Calculated properties

Task: estimate the r2SCAN+U result for the (01-12) surface of FeCrO3 (R32, #155).
Answer: ionization potential 5.53 eV

Q: What does r2SCAN meta-GGA give for Cs3Ag (P21/m)?
A: The volume is 83.8 Å³ per atom.

Q: What does r2SCAN with independent particles and HSE06's gap give for Ga8Ge2As8H9Cl8F (P3m1, #156)?
A: The spread of the onset of absorption between polarisations is 2.64 eV, the electronic permittivity by independent particles is 5.47, the limiting solar efficiency of a film 500 nm thick is 19.1 % and the absorption coefficient at 589 nm is 1.47 per μm.

Task: estimate the HSE06+D3 result for boron sulfide (Cmc21, #36).
Answer: theoretical least direct gap 1.34 eV, density 2.69 g/cm³ and energy above competing phases 112 meV/atom
In the lab, B2S3 (monoclinic, P21/c) shows a density of 1.95 g/cm³ (directly measured density).

Q: What does derived from HSE06 and from r2SCAN's bands fitted to HSE06's (with spin-orbit coupling) give for α-gallium oxide (R-3c, #167) (temperature: 300, bands: hse06, carriers: electrons, doping: 19)?
A: The theoretical band gap with spin-orbit coupling is 4.62 eV.
As measured, it has a band gap of 5.1 eV (α, corundum).

Q: What does r2SCAN meta-GGA give for the (013) surface of sodium zinc antimonide (Pnma, #62)?
A: The surface energy is 0.41 J/m².

Q: What does HSE06 hybrid DFT give for ZnCr(BO3)2 (R-3, #148) (temperature: 300) (remark: without scattering by spins)?
A: The lattice thermal conductivity in its best direction at 300 K by the Boltzmann equation in HSE06 is 7.56 W/(m K), the mean lattice thermal conductivity with one isotope of each element at 300 K by the Boltzmann equation in HSE06 is 7.05 W/(m K), the lattice thermal conductivity along a at 300 K by the Boltzmann equation in HSE06 is 7.56 W/(m K), the lattice thermal conductivity along b at 300 K by the Boltzmann equation in HSE06 is 7.56 W/(m K) and the lattice thermal conductivity along c at 300 K by the Boltzmann equation in HSE06 is 5.62 W/(m K).

Q: What does r2SCAN meta-GGA give for BaLa2O4 (Fd-3m, #227)?
A: The energy of formation is -3.41 eV per atom.

Task: estimate the r2SCAN meta-GGA result for ScZrN2 (P42/mmc).
Answer: density 5.83 g/cm³, energy above competing phases -6 meV/atom, cohesive energy 6.93 eV/atom and states at Fermi level 0.23 per eV per atom

Task: estimate the r2SCAN meta-GGA result for Ti3O2 (R-3c, #167).
Answer: net moment 0.00 μB per atom

Task: estimate the r2SCAN meta-GGA result for Zr5ReOs4 (R-3m, #166).
Answer: resistivity at 300 K of a square wire 8 nm wide in r2SCAN 22.6 μΩ cm

Q: What does anisotropic Eliashberg theory in r2SCAN give for TiPt6Sn (P4/mmm, #123)?
A: The superconducting temperature by anisotropic Eliashberg theory in r2SCAN is 0.0 K.

Q: What does r2SCAN meta-GGA give for the (001) surface of La3Cu3BiSb3 (C2, #5)?
A: The surface energy is 1.00 J/m².

Task: estimate the r2SCAN meta-GGA result for CsHgAlSe3 (C2/c, #15).
Answer: energy of formation -0.99 eV per atom

Task: estimate the r2SCAN+rVV10 result for Sn2GeTe3 (Cmc21, #36).
Answer: shear modulus 14 GPa and Young's modulus 36 GPa

Q: What does r2SCAN with the coupling to phonons give for C14 Laves phase ScTc2 (P63/mmc, #194)?
A: The Sommerfeld coefficient γ in r2SCAN is 20.43 mJ/(mol K²).

Task: estimate the r2SCAN meta-GGA result for cubic Laves phase HfCo2.
Answer: net moment 0.68 μB per atom

Q: What does HSE06 hybrid DFT give for LiSrYH4F2 (I4mm, #107)?
A: The theoretical band gap is 2.10 eV.

Task: estimate the r2SCAN+D4 result for GeS (Cmc21) (temperature: 300).
Answer: lattice thermal conductivity along c at 300 K by the Boltzmann equation in r2SCAN 5.28 W/(m K)
Experimentally, GeS (Pnma) has a thermal conductivity of 2 W/(m K) (single crystal, 298 K, approximate).

Q: What does r2SCAN+rVV10 give for Ba2ThTe4 (Pbam, #55)?
A: The shear modulus is 16 GPa and the Young's modulus is 41 GPa.

Task: estimate the r2SCAN meta-GGA result for ThCoGe3 (I4mm, #107).
Answer: resistivity at 300 K of a square wire 8 nm wide in r2SCAN 32.1 μΩ cm

Task: estimate the r2SCAN meta-GGA result for Al5GeO2N5 (P63mc).
Answer: energy of formation -1.68 eV per atom

Q: What does r2SCAN meta-GGA give for NiTaVO6 (C2/m, #12)?
A: The shear modulus is 80 GPa and the Young's modulus is 205 GPa.

Q: What does r2SCAN meta-GGA give for Pd4Ag3Zn (P4/mmm) (spin-orbit: if heavy)?
A: The resistivity at 300 K of a square wire 8 nm wide in r2SCAN, with any correction for spin-orbit coupling is 15.5 μΩ cm.